Relaxed structures from a DFT study of As substituting for Si at the coincidence interface of Pnma NiSi(010) with two sheets of graphene

They can include metastable forms and reference structures, such as a clean host or a free molecule. Learned potentials proposed many of the starting structures, and made any amorphous part.

A slab (AsC84Ni65Si64), relaxed in r2SCAN+rVV10 with the first 58 atoms held:
214
Lattice="5.0979 5.5565 0 -10.1958 11.1131 0 0 0 31.92" pbc="T T F"
C -0.594 2.065 9.863
C 0.781 2.507 9.867
C -1.647 3.036 9.866
C 1.106 3.917 9.866
C -1.322 4.446 9.875
C 2.48 4.359 9.868
C 0.053 4.889 9.871
C -3.749 4.976 9.891
C -2.375 5.417 9.891
C 2.805 5.77 9.868
C -4.802 5.947 9.9
C 4.179 6.213 9.862
C 0.378 6.3 9.873
C 1.752 6.742 9.866
C -2.049 6.828 9.9
C -0.675 7.27 9.892
C -4.477 7.357 9.908
C -3.103 7.799 9.903
C -6.905 7.886 9.902
C 2.077 8.152 9.867
C -5.531 8.328 9.909
C -0.35 8.68 9.893
C -7.959 8.858 9.888
C 1.024 9.122 9.882
C -2.778 9.209 9.908
C -5.206 9.739 9.904
C -1.403 9.651 9.904
C -3.831 10.181 9.909
C -7.634 10.268 9.876
C -6.26 10.71 9.884
C -1.078 11.061 9.904
C -8.687 11.239 9.863
C -3.506 11.59 9.909
C -2.132 12.033 9.91
C -5.935 12.12 9.878
C -8.362 12.648 9.864
C -4.56 12.562 9.895
C -6.988 13.09 9.866
C -4.235 13.972 9.882
C -6.663 14.5 9.867
C -5.289 14.943 9.87
C -4.963 16.354 9.863
Si -2.741 3.088 13.341
Si 2.358 3.109 13.333
Si -0.199 5.089 13.341
Si -2.754 8.647 13.346
Si -7.851 8.66 13.332
Si -5.306 10.656 13.338
Si -0.206 10.655 13.345
Si -5.287 16.213 13.329
Ni 0.627 1.664 13.402
Ni -1.927 6.532 13.411
Ni 3.173 6.527 13.409
Ni -4.482 7.213 13.417
Ni 0.625 7.204 13.419
Ni -7.029 12.102 13.413
Ni -1.935 12.096 13.412
Ni -4.481 12.772 13.406
C 0.425 1.084 6.506
C -0.628 2.057 6.506
C 2.125 2.936 6.506
C -0.303 3.465 6.507
C 1.071 3.909 6.506
C -2.73 3.994 6.513
C -1.356 4.438 6.511
C 3.824 4.788 6.506
C -3.784 4.967 6.519
C 1.397 5.317 6.507
C -1.031 5.846 6.514
C 2.77 5.761 6.506
C 0.343 6.29 6.511
C -3.459 6.376 6.521
C -2.085 6.819 6.519
C -5.886 6.905 6.524
C 3.096 7.169 6.507
C -4.512 7.349 6.524
C 0.668 7.699 6.513
C -6.94 7.878 6.522
C 2.042 8.143 6.511
C -1.759 8.228 6.521
C -0.385 8.672 6.519
C -4.187 8.757 6.524
C -2.813 9.201 6.524
C -6.614 9.286 6.519
C -5.24 9.73 6.522
C -0.06 10.08 6.521
C -7.668 10.259 6.514
C -2.488 10.609 6.524
C -4.915 11.138 6.519
C -1.114 11.053 6.524
C -3.541 11.582 6.522
C -7.343 11.668 6.511
C -5.969 12.111 6.514
C -8.396 12.641 6.507
C -3.216 12.991 6.519
C -5.643 13.52 6.511
C -4.269 13.964 6.514
C -6.697 14.493 6.507
C -3.944 15.372 6.511
C -4.998 16.345 6.507
Si -0.929 2.232 14.947
Si -3.485 5.946 14.945
Si -6.043 7.805 14.945
Si -0.936 7.796 14.945
Si -3.491 11.515 14.948
Si -6.035 13.36 14.95
Ni 0.731 3.763 14.955
Ni -1.823 4.418 14.961
Ni 3.282 4.428 14.961
Si 1.618 5.945 14.952
Ni -4.379 9.329 14.953
Ni 0.727 9.319 14.951
Ni -6.928 9.989 14.955
Ni -1.83 9.982 14.957
Si -8.587 11.52 14.951
Ni -4.372 14.889 14.956
Ni 0.647 1.665 16.648
Si -2.772 3.155 16.606
Si 2.328 3.176 16.618
Si -0.217 5.015 16.614
Ni -1.901 6.525 16.634
Ni 3.199 6.528 16.646
Ni -4.46 7.213 16.635
Ni 0.645 7.206 16.639
Si -7.878 8.737 16.614
Si -2.777 8.713 16.6
Si -5.331 10.591 16.606
Si -0.227 10.579 16.603
Ni -7.004 12.099 16.647
Ni -1.906 12.095 16.637
Ni -4.458 12.782 16.643
Si -5.315 16.141 16.62
Si -0.949 2.249 18.297
Ni 0.737 3.754 18.302
Ni -1.818 4.425 18.275
Ni 3.285 4.438 18.301
Si -3.508 5.922 18.272
Si 1.596 5.935 18.296
Si -6.061 7.826 18.278
Si -0.953 7.797 18.284
Ni -4.371 9.322 18.272
Ni 0.732 9.302 18.279
Ni -6.921 10.006 18.293
Ni -1.825 9.986 18.267
Si -8.601 11.515 18.308
Si -3.507 11.501 18.28
Si -6.058 13.376 18.3
Ni -4.366 14.886 18.302
Si -2.768 3.157 19.95
Ni -1.92 6.512 19.926
Ni -4.464 7.203 19.919
Ni 0.641 7.202 19.949
Si -2.784 8.698 19.914
Si -5.318 10.603 19.942
Si -0.232 10.571 19.933
Ni -1.91 12.102 19.916
Ni -4.455 12.789 19.935
Ni 0.644 1.663 19.973
Si 2.334 3.18 19.982
Si -0.233 5.014 19.96
Ni 3.195 6.532 19.951
Si -7.87 8.745 19.966
Ni -7.003 12.115 19.976
Si -5.318 16.145 19.981
Ni -1.857 9.979 21.543
Ni 0.724 3.74 21.606
Ni -1.844 4.412 21.621
Si -3.537 5.925 21.612
Si 1.625 5.97 21.639
Si -6.029 7.836 21.572
Si -0.989 7.787 21.596
Ni -4.361 9.327 21.592
Ni 0.718 9.285 21.592
Ni -6.901 10.031 21.619
Si -3.496 11.537 21.617
Ni -4.364 14.899 21.639
Si -0.98 2.226 21.668
Ni 3.276 4.449 21.66
Si -8.597 11.536 21.682
Si -6.012 13.359 21.661
Si -0.236 5.048 23.217
Ni -1.973 6.519 23.23
Ni 0.607 7.235 23.227
Si -2.775 8.674 23.232
Si -0.379 10.502 23.179
Ni -1.898 12.158 23.17
Si 2.298 3.135 23.297
Ni -4.478 7.161 23.311
Si -7.823 8.733 23.288
Si -5.254 10.592 23.279
Ni -6.957 12.108 23.337
Ni -4.405 12.796 23.278
Si -5.355 16.162 23.341
Ni 0.618 1.634 23.359
Si -2.788 3.223 23.399
Ni 3.148 6.611 23.389
Ni 0.728 3.779 24.778
Ni 3.197 4.495 24.792
Ni 0.465 9.217 24.771
Ni -4.292 14.861 24.816
Ni -1.718 4.623 24.878
Si -3.615 5.731 24.907
Ni -4.184 9.384 24.875
Ni -6.833 9.975 24.852
Si -8.57 11.389 24.922
Si 1.436 5.903 24.991
Si -5.993 7.936 25.007
Si -6.127 13.592 24.971
Si -3.047 11.466 25.1
As -1.007 2.354 25.226
Si -0.737 7.005 25.195
Ni -0.781 11.303 25.29
Ni -5.192 11.668 25.321
Si -1.81 9.238 25.415

A slab (AsC84Ni65Si64), relaxed in r2SCAN+rVV10 with the first 58 atoms held:
214
Lattice="5.0979 5.5565 0 -10.1958 11.1131 0 0 0 31.92" pbc="T T F"
C -0.594 2.065 9.863
C 0.781 2.507 9.867
C -1.647 3.036 9.866
C 1.106 3.917 9.866
C -1.322 4.446 9.875
C 2.48 4.359 9.868
C 0.053 4.889 9.871
C -3.749 4.976 9.891
C -2.375 5.417 9.891
C 2.805 5.77 9.868
C -4.802 5.947 9.9
C 4.179 6.213 9.862
C 0.378 6.3 9.873
C 1.752 6.742 9.866
C -2.049 6.828 9.9
C -0.675 7.27 9.892
C -4.477 7.357 9.908
C -3.103 7.799 9.903
C -6.905 7.886 9.902
C 2.077 8.152 9.867
C -5.531 8.328 9.909
C -0.35 8.68 9.893
C -7.959 8.858 9.888
C 1.024 9.122 9.882
C -2.778 9.209 9.908
C -5.206 9.739 9.904
C -1.403 9.651 9.904
C -3.831 10.181 9.909
C -7.634 10.268 9.876
C -6.26 10.71 9.884
C -1.078 11.061 9.904
C -8.687 11.239 9.863
C -3.506 11.59 9.909
C -2.132 12.033 9.91
C -5.935 12.12 9.878
C -8.362 12.648 9.864
C -4.56 12.562 9.895
C -6.988 13.09 9.866
C -4.235 13.972 9.882
C -6.663 14.5 9.867
C -5.289 14.943 9.87
C -4.963 16.354 9.863
Si -2.741 3.088 13.341
Si 2.358 3.109 13.333
Si -0.199 5.089 13.341
Si -2.754 8.647 13.346
Si -7.851 8.66 13.332
Si -5.306 10.656 13.338
Si -0.206 10.655 13.345
Si -5.287 16.213 13.329
Ni 0.627 1.664 13.402
Ni -1.927 6.532 13.411
Ni 3.173 6.527 13.409
Ni -4.482 7.213 13.417
Ni 0.625 7.204 13.419
Ni -7.029 12.102 13.413
Ni -1.935 12.096 13.412
Ni -4.481 12.772 13.406
C 0.465 1.101 6.505
C -0.589 2.074 6.505
C 2.164 2.953 6.505
C -0.264 3.483 6.506
C 1.11 3.926 6.505
C -2.691 4.012 6.512
C -1.317 4.456 6.51
C 3.863 4.806 6.505
C -3.745 4.985 6.518
C 1.436 5.335 6.506
C 2.81 5.779 6.505
C -0.992 5.864 6.513
C 0.382 6.308 6.51
C -3.419 6.393 6.52
C -2.045 6.837 6.518
C -5.847 6.923 6.523
C 3.135 7.187 6.506
C -4.473 7.366 6.523
C 0.707 7.716 6.512
C -6.901 7.896 6.521
C -1.72 8.245 6.52
C 2.081 8.16 6.51
C -0.346 8.689 6.518
C -4.148 8.775 6.523
C -2.774 9.219 6.523
C -6.575 9.304 6.519
C -5.201 9.748 6.521
C -9.003 9.833 6.511
C -0.021 10.098 6.52
C -7.629 10.277 6.513
C -2.448 10.627 6.523
C -1.074 11.071 6.523
C -4.876 11.156 6.519
C -3.502 11.6 6.521
C -7.303 11.685 6.511
C -5.93 12.129 6.514
C -8.357 12.658 6.506
C -3.177 13.008 6.519
C -5.604 13.537 6.511
C -4.23 13.981 6.514
C -6.658 14.51 6.507
C -4.959 16.363 6.507
Si -0.93 2.233 14.946
Si -3.487 5.945 14.946
Si -6.042 7.805 14.945
Si -0.935 7.796 14.945
Si -3.491 11.514 14.947
Si -6.033 13.36 14.949
Ni 0.73 3.764 14.956
Ni -1.824 4.419 14.963
Ni 3.282 4.428 14.958
Si 1.616 5.947 14.954
Ni -4.378 9.328 14.953
Ni 0.728 9.319 14.952
Ni -6.927 9.989 14.955
Ni -1.83 9.982 14.956
Si -8.587 11.521 14.951
Ni -4.372 14.889 14.957
Ni 0.646 1.666 16.647
Si -2.775 3.156 16.61
Si 2.327 3.177 16.615
Si -0.218 5.015 16.615
Ni -1.902 6.525 16.633
Ni 3.197 6.53 16.645
Ni -4.46 7.212 16.638
Ni 0.643 7.208 16.644
Si -7.874 8.733 16.611
Si -2.777 8.713 16.599
Si -5.327 10.59 16.605
Si -0.226 10.576 16.605
Ni -7.002 12.099 16.646
Ni -1.904 12.094 16.634
Ni -4.455 12.781 16.643
Si -5.316 16.144 16.616
Si -0.95 2.248 18.299
Ni 0.735 3.755 18.301
Ni -1.82 4.425 18.277
Ni 3.287 4.441 18.297
Si -3.508 5.924 18.275
Si 1.596 5.937 18.297
Si -6.061 7.82 18.283
Si -0.962 7.8 18.287
Ni -4.368 9.32 18.274
Ni 0.726 9.304 18.29
Ni -6.918 10.003 18.287
Ni -1.824 9.986 18.266
Si -8.6 11.514 18.304
Si -3.502 11.5 18.28
Si -6.053 13.38 18.291
Ni -4.363 14.887 18.294
Si -2.766 3.154 19.948
Ni -1.926 6.52 19.935
Ni -4.462 7.208 19.918
Ni 0.633 7.203 19.947
Si -2.785 8.712 19.929
Si -5.311 10.594 19.943
Si -0.248 10.573 19.941
Ni -1.912 12.098 19.934
Ni -4.452 12.786 19.929
Ni 0.646 1.664 19.974
Si 2.34 3.178 19.971
Si -0.241 5.015 19.955
Ni 3.197 6.533 19.958
Si -7.869 8.741 19.957
Ni -6.995 12.111 19.956
Si -5.314 16.147 19.972
Ni 0.73 3.743 21.595
Ni -1.854 4.417 21.624
Ni 3.28 4.453 21.648
Si -3.539 5.938 21.611
Si 1.615 5.956 21.617
Si -6.014 7.842 21.577
Si -0.998 7.78 21.611
Ni -4.355 9.33 21.614
Ni 0.716 9.28 21.568
Ni -6.901 10.03 21.599
Ni -1.865 9.96 21.603
Si -3.511 11.53 21.621
Si -6.018 13.362 21.647
Ni -4.363 14.897 21.625
Si -0.976 2.246 21.66
Si -8.583 11.532 21.657
Si -0.333 10.567 23.137
Ni -1.906 12.16 23.143
Si -0.213 5.03 23.231
Ni -1.969 6.489 23.245
Ni 0.611 7.217 23.199
Ni 0.646 1.65 23.331
Si 2.317 3.162 23.3
Si -7.833 8.739 23.275
Si -2.736 8.654 23.326
Si -5.303 10.598 23.268
Ni -6.975 12.122 23.323
Ni -4.418 12.804 23.27
Si -5.335 16.179 23.314
Si -2.885 3.288 23.433
Ni 3.167 6.628 23.369
Ni -4.463 7.145 23.355
Ni 0.238 9.149 24.741
Ni 0.775 3.783 24.813
Ni 3.26 4.514 24.796
Ni -4.24 9.37 24.825
Ni -4.306 14.888 24.809
Si -0.988 2.449 24.9
Ni -1.686 4.647 24.922
Ni -6.872 9.965 24.864
Si -8.581 11.426 24.947
Si -3.674 5.603 24.959
Si 1.516 5.92 24.969
Si -6.03 7.917 24.995
Si -3.107 11.484 24.995
Si -6.128 13.593 24.987
Si -0.684 6.923 25.175
Ni -0.853 11.283 25.278
Ni -5.237 11.655 25.31
As -1.948 9.174 25.811

A slab (AsC84Ni65Si64), relaxed in r2SCAN+rVV10 with the first 58 atoms held:
214
Lattice="5.0979 5.5565 0 -10.1958 11.1131 0 0 0 31.92" pbc="T T F"
C -0.594 2.065 9.863
C 0.781 2.507 9.867
C -1.647 3.036 9.866
C 1.106 3.917 9.866
C -1.322 4.446 9.875
C 2.48 4.359 9.868
C 0.053 4.889 9.871
C -3.749 4.976 9.891
C -2.375 5.417 9.891
C 2.805 5.77 9.868
C -4.802 5.947 9.9
C 4.179 6.213 9.862
C 0.378 6.3 9.873
C 1.752 6.742 9.866
C -2.049 6.828 9.9
C -0.675 7.27 9.892
C -4.477 7.357 9.908
C -3.103 7.799 9.903
C -6.905 7.886 9.902
C 2.077 8.152 9.867
C -5.531 8.328 9.909
C -0.35 8.68 9.893
C -7.959 8.858 9.888
C 1.024 9.122 9.882
C -2.778 9.209 9.908
C -5.206 9.739 9.904
C -1.403 9.651 9.904
C -3.831 10.181 9.909
C -7.634 10.268 9.876
C -6.26 10.71 9.884
C -1.078 11.061 9.904
C -8.687 11.239 9.863
C -3.506 11.59 9.909
C -2.132 12.033 9.91
C -5.935 12.12 9.878
C -8.362 12.648 9.864
C -4.56 12.562 9.895
C -6.988 13.09 9.866
C -4.235 13.972 9.882
C -6.663 14.5 9.867
C -5.289 14.943 9.87
C -4.963 16.354 9.863
Si -2.741 3.088 13.341
Si 2.358 3.109 13.333
Si -0.199 5.089 13.341
Si -2.754 8.647 13.346
Si -7.851 8.66 13.332
Si -5.306 10.656 13.338
Si -0.206 10.655 13.345
Si -5.287 16.213 13.329
Ni 0.627 1.664 13.402
Ni -1.927 6.532 13.411
Ni 3.173 6.527 13.409
Ni -4.482 7.213 13.417
Ni 0.625 7.204 13.419
Ni -7.029 12.102 13.413
Ni -1.935 12.096 13.412
Ni -4.481 12.772 13.406
C 0.443 1.116 6.503
C -0.611 2.089 6.503
C 2.142 2.968 6.503
C -0.286 3.497 6.504
C 1.088 3.941 6.504
C -2.713 4.026 6.511
C -1.339 4.47 6.509
C 3.841 4.82 6.503
C -3.767 4.999 6.517
C 1.413 5.349 6.505
C 2.788 5.793 6.504
C -1.014 5.878 6.511
C 0.36 6.322 6.509
C -3.442 6.407 6.519
C -5.869 6.937 6.522
C -2.068 6.851 6.517
C 3.113 7.201 6.504
C -4.495 7.38 6.522
C 0.685 7.731 6.511
C -6.923 7.91 6.52
C 2.059 8.174 6.508
C -1.742 8.26 6.519
C -0.368 8.704 6.517
C -4.17 8.789 6.522
C -2.796 9.233 6.522
C -6.597 9.318 6.517
C -9.025 9.847 6.509
C -5.223 9.762 6.52
C -0.043 10.112 6.519
C -7.651 10.291 6.512
C -2.47 10.641 6.522
C -1.097 11.085 6.522
C -4.898 11.17 6.518
C -3.524 11.614 6.52
C -7.326 11.7 6.509
C -5.952 12.143 6.512
C -8.379 12.672 6.505
C -3.199 13.022 6.518
C -5.626 13.552 6.509
C -4.252 13.995 6.512
C -6.68 14.525 6.505
C -4.981 16.377 6.505
Si -0.931 2.232 14.948
Si -3.486 5.945 14.945
Si -6.042 7.805 14.945
Si -0.936 7.796 14.944
Si -3.488 11.513 14.947
Si -6.035 13.363 14.947
Ni 0.728 3.763 14.956
Ni -1.824 4.418 14.961
Ni 3.28 4.428 14.96
Si 1.616 5.944 14.951
Ni -4.377 9.328 14.953
Ni 0.728 9.319 14.953
Ni -6.928 9.989 14.954
Ni -1.828 9.982 14.957
Si -8.588 11.523 14.953
Ni -4.372 14.89 14.955
Si -2.774 3.157 16.61
Si 2.321 3.179 16.618
Si -0.222 5.012 16.617
Ni -1.903 6.524 16.631
Ni 3.194 6.53 16.648
Ni -4.457 7.213 16.634
Ni 0.643 7.206 16.638
Si -7.873 8.733 16.609
Si -2.774 8.715 16.603
Si -5.326 10.592 16.603
Si -0.226 10.577 16.606
Ni -7.002 12.101 16.642
Ni -1.902 12.094 16.639
Ni -4.454 12.781 16.636
Si -5.32 16.144 16.617
Ni 0.642 1.667 16.652
Si -0.959 2.247 18.306
Ni 0.728 3.755 18.31
Ni -1.825 4.423 18.286
Ni 3.279 4.443 18.299
Si -3.509 5.925 18.276
Si 1.587 5.938 18.297
Si -6.05 7.824 18.278
Si -0.961 7.796 18.284
Ni -4.364 9.32 18.273
Ni 0.727 9.303 18.282
Ni -6.915 10.006 18.281
Ni -1.82 9.985 18.28
Si -8.601 11.511 18.301
Si -3.501 11.502 18.278
Si -6.052 13.381 18.287
Ni -4.364 14.886 18.29
Ni -1.928 6.517 19.941
Ni -4.456 7.199 19.936
Ni 0.621 7.205 19.945
Si -7.861 8.741 19.949
Si -2.779 8.695 19.923
Si -5.308 10.605 19.933
Si -0.223 10.573 19.944
Ni -6.994 12.111 19.948
Ni -1.902 12.103 19.915
Ni -4.45 12.79 19.928
Ni 0.642 1.66 19.967
Si -2.789 3.161 19.96
Si 2.336 3.172 19.968
Si -0.247 5.02 19.962
Ni 3.181 6.536 19.965
Si -5.323 16.147 19.966
Ni -1.854 9.979 21.541
Ni 0.716 3.742 21.595
Ni -1.856 4.417 21.64
Ni 3.267 4.451 21.635
Si 1.576 5.954 21.633
Si -6.021 7.846 21.568
Ni -4.356 9.336 21.596
Ni 0.703 9.276 21.609
Ni -6.888 10.029 21.601
Si -8.572 11.517 21.634
Si -3.496 11.543 21.617
Si -6.017 13.359 21.643
Ni -4.358 14.888 21.606
Si -0.982 2.235 21.656
Si -3.503 5.955 21.662
Si -0.997 7.751 21.651
Si -2.78 8.691 23.232
Si -0.362 10.556 23.156
Ni -1.902 12.188 23.157
Ni 0.647 1.632 23.274
Si 2.321 3.154 23.28
Si -0.246 4.988 23.27
Ni 3.153 6.563 23.335
Ni -4.481 7.194 23.332
Ni 0.58 7.179 23.276
Si -7.835 8.768 23.287
Si -5.273 10.611 23.276
Ni -6.968 12.124 23.323
Ni -4.404 12.815 23.274
Si -5.325 16.153 23.291
Si -2.858 3.172 23.361
Ni -1.952 6.512 23.395
Ni 0.759 3.696 24.796
Ni 3.276 4.502 24.799
Ni 0.425 9.246 24.765
Ni -4.309 14.898 24.825
Si -0.974 2.292 24.936
Ni -1.776 4.431 24.852
Si -3.616 5.695 24.91
Si 1.497 5.822 24.946
Ni -4.184 9.434 24.87
Ni -6.881 10.029 24.856
Si -8.628 11.459 24.947
Si -6.005 8.01 25.01
Si -6.131 13.586 24.982
Si -3.065 11.57 25.092
Ni -0.774 11.384 25.256
Ni -5.206 11.679 25.321
Si -1.854 9.388 25.383
As -0.569 7.11 25.476

A slab (AsC84Ni65Si64), relaxed in r2SCAN+rVV10 with the first 58 atoms held:
214
Lattice="5.0979 5.5565 0 -10.1958 11.1131 0 0 0 31.92" pbc="T T F"
C -0.594 2.065 9.863
C 0.781 2.507 9.867
C -1.647 3.036 9.866
C 1.106 3.917 9.866
C -1.322 4.446 9.875
C 2.48 4.359 9.868
C 0.053 4.889 9.871
C -3.749 4.976 9.891
C -2.375 5.417 9.891
C 2.805 5.77 9.868
C -4.802 5.947 9.9
C 4.179 6.213 9.862
C 0.378 6.3 9.873
C 1.752 6.742 9.866
C -2.049 6.828 9.9
C -0.675 7.27 9.892
C -4.477 7.357 9.908
C -3.103 7.799 9.903
C -6.905 7.886 9.902
C 2.077 8.152 9.867
C -5.531 8.328 9.909
C -0.35 8.68 9.893
C -7.959 8.858 9.888
C 1.024 9.122 9.882
C -2.778 9.209 9.908
C -5.206 9.739 9.904
C -1.403 9.651 9.904
C -3.831 10.181 9.909
C -7.634 10.268 9.876
C -6.26 10.71 9.884
C -1.078 11.061 9.904
C -8.687 11.239 9.863
C -3.506 11.59 9.909
C -2.132 12.033 9.91
C -5.935 12.12 9.878
C -8.362 12.648 9.864
C -4.56 12.562 9.895
C -6.988 13.09 9.866
C -4.235 13.972 9.882
C -6.663 14.5 9.867
C -5.289 14.943 9.87
C -4.963 16.354 9.863
Si -2.741 3.088 13.341
Si 2.358 3.109 13.333
Si -0.199 5.089 13.341
Si -2.754 8.647 13.346
Si -7.851 8.66 13.332
Si -5.306 10.656 13.338
Si -0.206 10.655 13.345
Si -5.287 16.213 13.329
Ni 0.627 1.664 13.402
Ni -1.927 6.532 13.411
Ni 3.173 6.527 13.409
Ni -4.482 7.213 13.417
Ni 0.625 7.204 13.419
Ni -7.029 12.102 13.413
Ni -1.935 12.096 13.412
Ni -4.481 12.772 13.406
C 0.395 1.074 6.504
C -0.658 2.047 6.505
C 2.094 2.926 6.505
C -0.333 3.455 6.506
C 1.041 3.899 6.505
C -2.761 3.985 6.512
C -1.387 4.428 6.51
C 3.794 4.778 6.505
C -3.814 4.957 6.518
C 1.366 5.308 6.506
C -1.061 5.837 6.513
C 2.74 5.751 6.505
C 0.312 6.281 6.51
C -3.489 6.366 6.52
C -2.115 6.81 6.519
C -5.917 6.895 6.523
C 3.065 7.16 6.506
C -4.543 7.339 6.523
C 0.638 7.689 6.512
C -6.97 7.868 6.521
C 2.012 8.133 6.51
C -1.79 8.218 6.521
C -4.217 8.747 6.523
C -0.416 8.662 6.518
C -2.843 9.191 6.524
C -6.645 9.276 6.518
C -5.271 9.72 6.521
C -0.09 10.07 6.52
C -7.698 10.249 6.513
C -2.518 10.599 6.523
C -1.144 11.043 6.523
C -4.946 11.129 6.519
C -3.572 11.572 6.521
C -7.373 11.658 6.51
C -5.999 12.102 6.513
C -8.427 12.631 6.506
C -3.246 12.981 6.519
C -5.674 13.51 6.51
C -4.3 13.954 6.513
C -6.727 14.483 6.506
C -3.974 15.362 6.51
C -5.028 16.335 6.506
Si -0.929 2.232 14.947
Si -3.484 5.944 14.944
Si -6.045 7.805 14.946
Si -0.935 7.796 14.944
Si -3.49 11.515 14.948
Si -6.035 13.361 14.948
Ni 0.73 3.763 14.954
Ni -1.821 4.418 14.962
Ni 3.283 4.428 14.96
Si 1.618 5.944 14.951
Ni -4.38 9.329 14.953
Ni 0.729 9.318 14.951
Ni -6.929 9.989 14.956
Ni -1.831 9.982 14.956
Si -8.588 11.521 14.952
Ni -4.372 14.89 14.956
Ni 0.645 1.664 16.648
Si -2.767 3.153 16.609
Si 2.325 3.178 16.617
Si -0.216 5.011 16.617
Ni -1.899 6.522 16.63
Ni 3.201 6.528 16.647
Ni -4.459 7.214 16.632
Ni 0.648 7.204 16.638
Si -7.88 8.737 16.614
Si -2.777 8.713 16.598
Si -5.331 10.594 16.603
Si -0.229 10.58 16.6
Ni -7.005 12.101 16.647
Ni -1.908 12.096 16.639
Ni -4.459 12.784 16.64
Si -5.314 16.142 16.621
Si -0.942 2.24 18.308
Ni 0.738 3.751 18.308
Ni -1.817 4.42 18.282
Ni 3.288 4.439 18.302
Si -3.508 5.919 18.265
Si 1.6 5.934 18.294
Si -6.06 7.832 18.272
Si -0.958 7.8 18.275
Ni -4.371 9.325 18.27
Ni 0.731 9.3 18.271
Ni -6.923 10.008 18.29
Ni -1.827 9.987 18.266
Si -8.607 11.519 18.315
Si -3.511 11.504 18.282
Si -6.055 13.378 18.296
Ni -4.365 14.889 18.303
Si -2.774 3.151 19.945
Ni -1.923 6.513 19.918
Ni -4.465 7.204 19.912
Ni 0.635 7.201 19.936
Si -2.787 8.699 19.913
Si -5.32 10.603 19.944
Si -0.232 10.575 19.922
Ni -1.905 12.103 19.906
Ni -4.457 12.791 19.937
Ni 0.649 1.66 20.002
Si 2.339 3.174 19.981
Si -0.231 5.012 19.959
Ni 3.198 6.532 19.968
Si -7.87 8.748 19.968
Ni -7.002 12.111 19.96
Si -5.316 16.143 19.988
Ni -1.849 9.971 21.543
Ni 0.729 3.746 21.622
Ni -1.848 4.423 21.603
Si -3.54 5.93 21.605
Si 1.605 5.965 21.627
Si -6.023 7.836 21.568
Si -0.995 7.778 21.591
Ni -4.358 9.33 21.6
Ni 0.711 9.284 21.578
Ni -6.89 10.023 21.625
Si -3.478 11.527 21.595
Ni -4.368 14.892 21.63
Si -0.971 2.239 21.676
Ni 3.263 4.445 21.658
Si -8.561 11.53 21.69
Si -6.042 13.347 21.677
Si -0.237 5.058 23.223
Ni -1.978 6.512 23.241
Ni 0.595 7.242 23.216
Si -2.774 8.677 23.241
Si -0.367 10.504 23.18
Ni -1.883 12.16 23.166
Ni -4.389 12.783 23.188
Si 2.35 3.128 23.331
Ni -4.472 7.159 23.314
Si -7.839 8.739 23.297
Si -5.259 10.63 23.274
Si -5.379 16.129 23.315
Ni 0.641 1.615 23.372
Si -2.844 3.254 23.369
Ni 3.151 6.605 23.371
Ni -6.99 12.122 23.403
Ni 0.749 3.79 24.763
Ni 3.214 4.528 24.835
Ni 0.442 9.216 24.791
Ni -6.816 9.986 24.836
Ni -4.415 14.762 24.809
Si -0.999 2.435 24.901
Ni -1.731 4.616 24.885
Si -3.626 5.731 24.931
Ni -4.179 9.419 24.867
Si -8.628 11.281 24.889
Si 1.45 5.936 24.975
Si -5.984 7.945 24.989
Si -3.045 11.496 25.082
Si -0.739 7.014 25.196
Ni -0.782 11.316 25.292
Ni -5.173 11.793 25.266
Si -1.824 9.255 25.438
As -6.331 13.64 25.607
